Computed values

- BaZnAsH (P3m1): AM05 ΔHf -0.76 eV atom⁻¹
- Mg2HgZn2O5 (R3m), at 6 GPa: r²SCAN+D3(BJ) volume 12.1 Å3/atom
- Ge3Se (Cmcm, #63): optPBE-vdW electronic DOS in a window of about ±0.2 eV centered on the Fermi energy 0.494 states/eV per atom
- MgHfRuRh (F-43m): BEEF-vdW lowest ω_opt(Γ) (< 0 if imaginary) 149.9 1/cm
- ZrAuCuAl (F-43m, #216): rSCAN (remark: doubtful: it includes the strain energy of another functional's geometry) ΔHf -0.46 eV atom⁻¹
- CuAu-ordered GaAlN2, at p = 2.5 GPa: r²SCAN+D3(BJ) volume 10.7 Å3/atom
- SrCuGe (P63/mmc, #194): DFT (LDA) volume 22.1 Å3/atom
- Cu5Ag (P-6m2, #187): vdW-DF volume 14.0 Å3/atom